Crystal, System, Method, Result
hexagonal GaN, "Mn–Li complex (Mn_Ga–Li_Ga), charge -2, spin 2, about Cs symmetry, nucleus: Ga with 4 N at 1.91 to 1.95 Å, 3.22 Å from the atom with the most spin", HSE06, nuclear quadrupole coupling constant (NQCC) of gallium-69 -8.12 MHz; asymmetry of the EFG tensor 0.18; Voronoi spin population of the atom 0.009 electrons; PAW-sphere s spin population of the atom 0.003 electrons; p contribution to the site's PAW-sphere spin magnetisation 0.003 electrons; integrated d spin density inside the atomic PAW sphere 0.002 electrons
beta-Ga₂O₃, "Tc substituting for Ga, charge +2, spin 1, on the Ga site with 6 O at a mean 2.00 Å, about C1 symmetry, nucleus: Ga with 4 O at 1.81 to 1.91 Å, 3.41 Å from the atom with the most spin", PBEsol on HSE06 geometries, nuclear quadrupole coupling constant (NQCC) of gallium-69 30.3 MHz; Voronoi spin population of the atom 0.007 electrons